Simulation summary

With DFT (PBEsol), we obtain for Cu2AgNi (space group R3m, no. 160) a C12 of 127.2 GPa, a C13 of 107.2 GPa, a C33 of 266.7 GPa, a C44 of 49.19 GPa, a Poisson's ratio νH in the Hill approximation of 0.346 and a longitudinal sound speed in the polycrystalline material of 4.951 km/s.
With DFT (PBEsol), we obtain for AlPtCoIr (space group P4mm, no. 99) a C12 of 97.71 GPa, a C13 of 203.0 GPa, a C33 of 312.7 GPa, a C44 of 124.4 GPa, a maximum spin magnetic moment on a single atom of 1.898 μB and a Poisson's ratio νH in the Hill approximation of 0.308.
With DFT (PBEsol), we obtain for AlIrFeNb (space group F-43m, no. 216) a C12 of 212.1 GPa, a C44 of 107.1 GPa, a maximum spin magnetic moment on a single atom of 1.057 μB, a Poisson's ratio νH in the Hill approximation of 0.370, a longitudinal sound speed in the polycrystalline material of 5.420 km/s and a vt (polycrystal) of 2.459 km/s.
With DFT (PBEsol), we obtain for NiFe2Mn (space group P-6m2, no. 187) (remark: doubtful) a C12 of 191.4 GPa, a C13 of 125.9 GPa, a C33 of 469.4 GPa, a C44 of 122.3 GPa, a maximum spin magnetic moment on a single atom of 0.749 μB and a Poisson's ratio νH in the Hill approximation of 0.267.
Calculations on NiFeTe (space group P-3m1, no. 164) with rVV10 yield a C12 of 80.49 GPa, a C13 of 19.73 GPa, a C33 of 55.44 GPa, a C44 of 13.95 GPa and a Poisson's ratio νH in the Hill approximation of 0.324.
Calculations on AlCo2Ru (space group Fm-3m, no. 225) with DFT (PBEsol) yield a C12 of 189.8 GPa, a C44 of 141.9 GPa, a maximum spin magnetic moment on a single atom of 1.491 μB, a Poisson's ratio νH in the Hill approximation of 0.325, a longitudinal sound speed in the polycrystalline material of 6.250 km/s and a vt (polycrystal) of 3.184 km/s.
With DFT (PBEsol), we obtain for Ta2MnFe (space group P4/mmm) a C12 of 160.2 GPa, a C13 of 172.4 GPa, a C33 of 405.7 GPa, a C44 of 77.56 GPa, a maximum spin magnetic moment on a single atom of 0.951 μB and a Poisson's ratio νH in the Hill approximation of 0.334.
With DFT (PBEsol), we obtain for CoIr5 (space group P-62m, no. 189) (remark: not the ground state) a C12 of 204.9 GPa, a C13 of 243.3 GPa, a C33 of 584.5 GPa, a C44 of 101.5 GPa, a Poisson's ratio νH in the Hill approximation of 0.319 and a longitudinal sound speed in the polycrystalline material of 5.095 km/s.
With DFT (PBEsol), we obtain for MnPdGa2 (space group P4/mmm) a C12 of 66.46 GPa, a C13 of 132.3 GPa, a C33 of 197.6 GPa, a C44 of 69.99 GPa, a maximum spin magnetic moment on a single atom of 2.236 μB and a Poisson's ratio νH in the Hill approximation of 0.327.
With DFT (PBEsol), we obtain for NiRh3 (space group I4/mmm, no. 139) a C12 of 203.6 GPa, a C13 of 208.0 GPa, a C33 of 418.3 GPa, a C44 of 180.4 GPa, a maximum spin magnetic moment on a single atom of 0.379 μB and a Poisson's ratio νH in the Hill approximation of 0.280.
With DFT (PBEsol), we obtain for GaCoRuTa (space group F-43m, no. 216) a C12 of 214.5 GPa, a C44 of 112.4 GPa, a maximum spin magnetic moment on a single atom of 0.807 μB, a Poisson's ratio νH in the Hill approximation of 0.363, a longitudinal sound speed in the polycrystalline material of 5.179 km/s and a vt (polycrystal) of 2.398 km/s.
With DFT (PBEsol), we obtain for AgNiPt2 (space group P4/mmm, no. 123) a C12 of 134.1 GPa, a C13 of 178.1 GPa, a C33 of 258.1 GPa, a C44 of 82.42 GPa, a maximum spin magnetic moment on a single atom of 0.775 μB and a Poisson's ratio νH in the Hill approximation of 0.353.